Q: What does DD-PBE0 give for diffusion of the pair of substitutional Ge and a vacancy on Si sites along the Σ19 (331)[1-10] symmetric tilt grain boundary in diamond-cubic Si (charge 0) (remark: not checked against measurements; not relaxed in its magnetic state; its electronic state is unsure)?
A: The energy of segregation of the defect from the Si bulk (negative when exothermic) is -0.99 eV.